Calculated properties

[rev-vdW-DF2] Al(CH3)Cl* fragmentation step giving AlCl* + CH3* on an Co(0001) slab (remark: this method puts whole depositions too far uphill): reaction energy E_rxn, non-interacting separate adsorbates = -0.18 eV
[DD-PBE0 + transition-state theory with r2SCAN prefactors] interstitial H in amorphous In-Ga-Zn oxide (In:Ga:Zn = 5:1:6), mean over samples (remark: a learned potential made the glass; the activation energy is too high, to judge by measurements): log10 of the defect diffusion coefficient in cm²/s at 100 °C, with the Fermi level at the CBM and trapping at charge -1 = -15.9, log10 of the defect diffusion coefficient in cm²/s at 200 °C, with the Fermi level at the CBM and trapping at charge -1 = -12.9, log10 of the defect diffusion coefficient in cm²/s at 300 °C, with the Fermi level at the CBM and trapping at charge -1 = -10.9, log10 of the defect diffusion coefficient in cm²/s at 400 °C, with the Fermi level at the CBM and trapping at charge -1 = -9.5
[r2SCAN on r2SCAN+rVV10 geometries] the 180° domain wall on (11-20) in wurtzite Al0.917Mg0.042Hf0.042N, the armchair inversion boundary, one random arrangement of 240 sites (remark: not checked against measurements): DW energy = 260 mJ/m², average Peierls-type barrier for one-step motion of a flat domain wall = 290 mJ/m²
[r2SCAN+rVV10] Ga dangling bond back-bonded to three N atoms near the interface of Si3N4 on the polar faces of GaN, 0.6 Å into the GaN from interface 1, the Ga face, (0001), of GaN against Si3N4, total charge 0, reaction: Ga-H + H′2 → Ga-H′ + HH′ (remark: one path at one site in one model; not checked against measurements): forward activation energy = 1.17 eV, Ea,rev = 1.17 eV, EFS − EIS = 0.00 eV
[HSE06] Si in place of Hf in a stack of (010) monoclinic HfO2 between (001) TiN electrodes, 3.1 Å from the electrode's outer plane at interface 1, in the monoclinic HfO2, at a site bonded to 7 O, 9.4×10¹³ per cm² (remark: one site in one model; includes another atom's leaving its site; includes a wider rearrangement of the stack; a hybrid's energy for a metal is a doubtful reference; not checked against measurements): defect formation energy (DFE) at the electrode EF for Si and Hf(hcp) reservoirs = 2.03 eV
[rev-vdW-DF2] CH4 adsorbed on N-terminated ε-TaN(10-11): shortest C–Ta bond length between adsorbate and surface = 2.68 angstrom, shortest H–Ta bond length between adsorbate and surface = 2.24 angstrom, longest carbon-hydrogen bond length in the adsorbate = 1.12 angstrom
[r2SCAN-D4//ωB97X-D3(BJ)] gas-phase dissociative electron attachment e⁻ + MoO2EtCl → MoO2Et + Cl⁻ (remark: not checked against measurements): thermochemical reaction threshold ΔE(0 K) = 0.84 eV
[transition-state theory on optB88-vdW//r2SCAN+rVV10] β-Si3N4(0001) with 6.0 OH and 6.0 NH per nm², carrying the product of O-H* + MoOF4 → O-MoOF3* + HF, reaction MoOF3* + H2 → MoHOF2* + HF, 1.50 nm² cell, gas at 10 Pa (remark: not checked against measurements; the precursor's own reaction is doubtful; the slab has a lower form): log10 of net reaction events per site per second at 150 °C, disregarding competing reactions = -15.8, log10 of net reaction events per site per second at 250 °C, disregarding competing reactions = -12.3, log10 of net reaction events per site per second at 350 °C, disregarding competing reactions = -10.0, log10 of net reaction events per site per second at 450 °C, disregarding competing reactions = -8.2
[r2SCAN+rVV10] a 3-atom Al cluster on Si(111), with one CH3 on each top Si atom, unreacted with the surface (remark: this method missed its lab check): energy of the heaped or upright form less the flat-lying form = -0.02 eV
[r2SCAN+rVV10] monoclinic ZrO2(-111), hydroxylated (4.5 bridging OH per nm²), reaction [C4H10O3P]H* + MoO2Cl2 → [C4H10O3P]MoOCl2(OH)* at a full inhibitor layer of butylphosphonic acid (bound by BuPO3H2 + OH* → PC4H10O3* + H2O; 4.5 per nm²), less one molecule per cell,, 1.33 nm² cell (remark: an unconfirmed saddle; the reference layer relaxed to a lower form): min of the two reacting H-O distances at the TS = 1.12 angstrom, larger reactive H-O separation at the transition state = 1.35 angstrom, d(Mo–O) of the reacting pair at the TS = 2.28 angstrom
[PBE0-D3(BJ)//ωB97X-D3(BJ)] gas-phase reaction e + Ta(O)H2 → Ta(O)H + H⁺ + 2e (remark: not checked against measurements; a ground state's spin is unsure): thermochemical reaction threshold ΔE(0 K) = 16.78 eV
[HSE06 on r2SCAN geometries] amorphous Si3N4 with one added Sb atom, charge +1, Fermi level at mid-gap, mean over cells' lowest sites (remark: not checked against measurements; a learned potential made the glass; the guest binds to a flaw of the glass in some cells): E_sol (ref. free Sb atom) = 0.81 eV
[rev-vdW-DF2 with HSE06 band edges] tetragonal perovskite BaTiO3, As(O) defect, on the 1b site with 2 Ti neighbours at a mean 2.05 Å, with the pure elements as reservoirs (remark: the perfect host is probably unstable at 0 K; not checked against measurements): formation energy for EF in the middle of the band gap = 6.40 eV, preferred defect charge q with the electron chemical potential at mid-gap = 3 e
[rev-vdW-DF2 with HSE06 band edges] alpha-TeO2 in P4_12_12, #92, Al(i) defect, with the pure elements as reservoirs (remark: a lower state may be missing; not checked against measurements): formation energy for EF in the middle of the band gap = -2.71 eV, preferred defect charge q with the electron chemical potential at mid-gap = 3 e
[PBE0-D3(BJ)//ωB97X-D3(BJ)] intermediate in the gas-phase ligand-exchange reaction ScBr3 + AlI3 → ScBr2I + AlBrI2, singlet, with both the old and the new bonds (remark: not checked against measurements): relative enthalpy ΔH at 298 K (isolated reactants taken as zero) = -150.9 kJ/mol
[harmonic transition-state theory on rev-vdW-DF2] the reaction cyclo[CCHCHCHCH]* → CHCHCHCHC* on Si-terminated tetragonal MoSi2(112) (remark: this method missed its lab check on barriers; the barrier may be too low, as DFT didn't follow the whole path): 200 °C forward rate constant, log10(k/s⁻¹) = 4.7, 300 °C forward rate constant, log10(k/s⁻¹) = 6.2, 400 °C forward rate constant, log10(k/s⁻¹) = 7.2